Simulation summary

r2SCAN meta-GGA run on Hf₂Zn₃Ga₃ (Pmmm) finished: small-sphere absorption in water over the 400–700 nm range = 9.2 μm²/μm³, small-sphere absorption in water over the 700–1350 nm range = 6.8 μm²/μm³
r2SCAN+rVV10 run on Cs2Li2NpS4 (C2/m) finished: size of the spin moment per neptunium atom with spin-orbit interaction included = 2.77 μ_B
r2SCAN+U shifted to the HSE06 gap run on BaLaMnSnO₆ (Cm) finished: computed optical absorption onset relative to Eg = 0.58 eV, optical absorption edge at 10 μm⁻¹ (direct transitions only) = 2.90 eV, α at 589 nm (direct transitions only) = 0.00 per μm, ideal solar conversion efficiency of a 0.5 micron thick PV cell without phonon-assisted absorption = 6.7 %
r2SCAN meta-GGA run on KUNbO₆ (Pnma) finished: E(VB) − E(VB−1) = 0.00 eV
r2SCAN meta-GGA run on V5Ru4Pt (P4/mmm) finished: total magnetic moment per atom = 0.1 μB per atom
r2SCAN meta-GGA run on Sr₂Ir₂InSi (P4mm) finished: plasma energy = 3.01 eV, rms electron group velocity at EF = 4.27 ×10⁵ m/s, product of electrical resistivity ρ and carrier mean free path λ = 23.5 ×10⁻¹⁶ Ω m², lowest free-carrier plasma energy = 2.99 eV, largest principal value of ωp = 3.03 eV, resistivity scaling figure of merit ρλ for the best axis = 23.2 ×10⁻¹⁶ Ω m²
r2SCAN meta-GGA run on La₂Co₄InGe₃ (P4̄m2) finished: total magnetic moment per atom = 0.0 μB per atom
r2SCAN meta-GGA run on La2Zn3InAl4 (P-4m2) finished: NN Zn–Al separation = 2.47 angstrom, NN In–Al separation = 2.70 angstrom, NN La–Al separation = 3.30 angstrom